Calculated properties

DD-RSH-CAM run on InGa2As3 (Cc, monoclinic), Si substitutional on Ga (Si_Ga), site at 0.0 0.42 -0.0, multiplicity 4, Wyckoff letter a finished: transition level ε(+1/0) measured from the VBM = 1.15 eV, transition level ε(+1/0) measured down from the CBM = 0.00 eV
HSE06 hybrid DFT run on Cu2BeSiSe4 (I-42m, tetragonal), Cu-site vacancy (V_Cu) finished: transition level ε(0/-1) measured from the VBM = 0.08 eV, transition level ε(0/-1) measured down from the CBM = 1.62 eV
r2SCAN with HSE06 band edges run on Zn2AlO2N (Cmc21, orthorhombic), Al on the Zn site (Al_Zn) finished: transition level ε(+1/0) measured from the VBM = 3.26 eV, transition level ε(+1/0) measured down from the CBM = 0.05 eV
r2SCAN with HSE06 band edges run on LiAg2PS4 (I-42m, tetragonal), H in an interstitial position (H_i) finished: transition level ε(+1/-1) measured from the VBM = 1.36 eV, transition level ε(+1/-1) measured down from the CBM = 1.40 eV
DD-RSH-CAM run on NbSe2Cl2 (P-1, triclinic), F substitutional on Cl (F_Cl), Wyckoff 2i, at 0.16 0.99 0.78 in direct coordinates (remark: further charges may be stable) finished: transition level ε(+1/0) measured from the VBM = 0.40 eV, transition level ε(+1/0) measured down from the CBM = 1.98 eV
DD-RSH-CAM run on MgBe2Te3 (Cc, monoclinic), H in an interstitial position (H_i) finished: transition level ε(+1/-1) measured from the VBM = 1.14 eV, transition level ε(+1/-1) measured down from the CBM = 1.95 eV
r2SCAN with HSE06 band edges run on LaCuOSe (P4/nmm, tetragonal), F substitutional on O (F_O) (remark: further charges may be stable) finished: transition level ε(+1/0) measured from the VBM = 2.69 eV, transition level ε(+1/0) measured down from the CBM = 0.02 eV
HSE06 hybrid DFT run on zinc-blende GaAs (F-43m), Se on As's site next to a vacancy of As (remark: the host may rearrange around Se_As–v_As(0); Se_As–v_As(-2) can rearrange into a lower defect; Se_As–v_As can rearrange into a lower defect) finished: transition level ε(0/-2) measured from the VBM = 1.25 eV, transition level ε(0/-2) measured down from the CBM = 0.10 eV
HSE06 hybrid DFT run on CaBiO(CO3)F (Pcca, orthorhombic), F-site vacancy (V_F) (remark: The perfect crystal gains by a distortion that a defect or a carrier set off in another calculation, so it is probably unstable at 0 K, and these numbers are for the undistorted form) finished: transition level ε(+1/0) measured from the VBM = 4.04 eV, transition level ε(+1/0) measured down from the CBM = 0.00 eV
HSE06 hybrid DFT run on 4H-SiC (P63mc), Ga on Si's site next to Ge on Si's site (remark: Ga_Si–Ge_Si(+1) may not be converged; at or just beyond a band edge in HSE06) finished: transition level ε(+1/0) measured from the VBM = -0.06 eV, transition level ε(+1/0) measured down from the CBM = 3.20 eV
r2SCAN with HSE06 band edges run on Cu2HgSiTeS3 (Cm), Pm on Hg's site (remark: 4f levels left out) finished: transition level ε(+1/-1) measured from the VBM = 1.09 eV, transition level ε(+1/-1) measured down from the CBM = 0.12 eV
r2SCAN with HSE06 band edges run on Sr2Bi2O2S3 (C2/m, monoclinic), Sn substitutional on Bi (Sn_Bi) finished: transition level ε(+1/-1) measured from the VBM = 0.81 eV, transition level ε(+1/-1) measured down from the CBM = 1.27 eV
HSE06 hybrid DFT run on Bi3Ga5O12 (Ia-3d, cubic), O self-interstitial (O_i) (remark: further charges may be stable) finished: transition level ε(0/-2) measured from the VBM = 1.57 eV, transition level ε(0/-2) measured down from the CBM = 2.84 eV
r2SCAN+rVV10 with HSE06 band edges run on Rb2YScTe4 (P2/m, monoclinic), Sc-site vacancy (V_Sc) (remark: further charges may be stable) finished: transition level ε(+1/-2) measured from the VBM = 0.58 eV, transition level ε(+1/-2) measured down from the CBM = 1.18 eV, transition level ε(-2/-3) measured from the VBM = 1.00 eV, transition level ε(-2/-3) measured down from the CBM = 0.77 eV
HSE06 hybrid DFT run on La2(SeO3)3 (Pnma, orthorhombic), F substitutional on O (F_O), on the 4c site with fractional coordinates (0.16, 0.25, 0.07) finished: transition level ε(+1/0) measured from the VBM = 2.19 eV, transition level ε(+1/0) measured down from the CBM = 2.87 eV, transition level ε(0/-1) measured from the VBM = 2.56 eV, transition level ε(0/-1) measured down from the CBM = 2.50 eV
r2SCAN with HSE06 band edges run on ordered Sr0.5Ca1.5Ge (Pmc21, orthorhombic), N substitutional on Ge (N_Ge), Wyckoff site 2b, x = 0.5, y = 0.15, z = 0.28 finished: transition level ε(+1/0) measured from the VBM = 0.46 eV, transition level ε(+1/0) measured down from the CBM = 0.35 eV
HSE06 hybrid DFT run on Sr3GaN3 (P63/m, hexagonal), Sr on the Ga site (Sr_Ga) finished: transition level ε(+1/0) measured from the VBM = 0.65 eV, transition level ε(+1/0) measured down from the CBM = 0.78 eV, transition level ε(0/-1) measured from the VBM = 0.97 eV, transition level ε(0/-1) measured down from the CBM = 0.45 eV
r2SCAN with HSE06 band edges run on K2TiO3 (Cmcm, orthorhombic), O-site vacancy (V_O), 8e Wyckoff site, (x, y, z) = (0.37, 0, 0) (remark: further charges may be stable) finished: transition level ε(+2/+1) measured from the VBM = 2.82 eV, transition level ε(+2/+1) measured down from the CBM = 2.37 eV, transition level ε(+1/0) measured from the VBM = 3.66 eV, transition level ε(+1/0) measured down from the CBM = 1.53 eV
HSE06 hybrid DFT run on α-Al2O3 (R-3c), Cl on O's site next to Cl on O's site finished: transition level ε(+2/0) measured from the VBM = 7.07 eV, transition level ε(+2/0) measured down from the CBM = 1.03 eV
r2SCAN+rVV10 with HSE06 band edges run on CdZnTe2 (Cm), Dy on Cd's site, site 2a at 0.24 0 0.91 (remark: 4f levels left out) finished: transition level ε(+1/-1) measured from the VBM = 1.68 eV, transition level ε(+1/-1) measured down from the CBM = 0.16 eV
r2SCAN meta-GGA run on zinc-blende GaP (F-43m, cubic), Si substitutional on Ga neighboring H in an interstitial position (Si_Ga–H_i) finished: transition level ε(+2/0) measured from the VBM = 0.31 eV
r2SCAN with HSE06 band edges run on K-phase YSiO2N (C2/c, monoclinic), Zr substitutional on Y (Zr_Y), 4e Wyckoff site, (x, y, z) = (0, 0.01, 0.25) (remark: By its imaginary polar vibration the perfect crystal would distort at 0 K, and these numbers are for the undistorted form) finished: transition level ε(+1/0) measured from the VBM = 4.73 eV, transition level ε(+1/0) measured down from the CBM = 1.04 eV
DD-RSH-CAM run on PdGeO4 (C2/m, monoclinic), Cl substitutional on O (Cl_O), Wyckoff 4i, at 0.11 0 0.38 in direct coordinates (remark: further charges may be stable) finished: transition level ε(+1/0) measured from the VBM = 2.48 eV, transition level ε(+1/0) measured down from the CBM = 1.59 eV
r2SCAN with HSE06 band edges run on diamond-cubic Ge, Mo in an interstitial position (Mo_i) finished: transition level ε(+1/0) measured from the VBM = 0.35 eV, transition level ε(+1/0) measured down from the CBM = 0.42 eV
r2SCAN with HSE06 band edges run on Li2PtH6 (Fm-3m, cubic), Pt-site vacancy (V_Pt) finished: transition level ε(+2/0) measured from the VBM = 3.52 eV, transition level ε(+2/0) measured down from the CBM = 0.38 eV
r2SCAN+rVV10 with HSE06 band edges run on KCu2NbSe4 (Ama2, orthorhombic), H in an interstitial position (H_i) finished: transition level ε(+1/-1) measured from the VBM = 1.18 eV, transition level ε(+1/-1) measured down from the CBM = 1.03 eV
r2SCAN with HSE06 band edges run on GaAl3N4 (P-43m), interstitial N (remark: further charges may be stable) finished: transition level ε(0/-1) measured from the VBM = 3.34 eV, transition level ε(0/-1) measured down from the CBM = 1.29 eV
r2SCAN+rVV10 with HSE06 band edges run on wurtzite AlSb, Mg substitutional on Al (Mg_Al) finished: transition level ε(0/-1) measured from the VBM = 0.05 eV, transition level ε(0/-1) measured down from the CBM = 1.59 eV
HSE06 hybrid DFT run on BaPdTeO6 (P312), Ba vacancy finished: transition level ε(-1/-2) measured from the VBM = 0.76 eV, transition level ε(-1/-2) measured down from the CBM = 2.56 eV
DD-RSH-CAM run on K2AgSb3O9 (Pn-3, cubic), Sb-site vacancy (V_Sb) finished: transition level ε(+1/0) measured from the VBM = 1.09 eV, transition level ε(+1/0) measured down from the CBM = 3.82 eV, transition level ε(-2/-3) measured from the VBM = 4.57 eV, transition level ε(-2/-3) measured down from the CBM = 0.33 eV
PBE0 run on monoclinic HfO2 (P21/c, monoclinic), N substitutional on O neighboring a Sr substitutional on Hf (N_O–Sr_Hf) (remark: the host may rearrange around N_O–Sr_Hf(+4); N_O–Sr_Hf(+4) may not be converged) finished: transition level ε(+4/+3) measured from the VBM = 0.75 eV
HSE06 hybrid DFT run on In2TeO6 (P321, trigonal), Te on the In site (Te_In), 3f position, fractional coordinates 0.71, 0, 0.5 finished: transition level ε(+3/+1) measured from the VBM = 1.84 eV, transition level ε(+3/+1) measured down from the CBM = 1.25 eV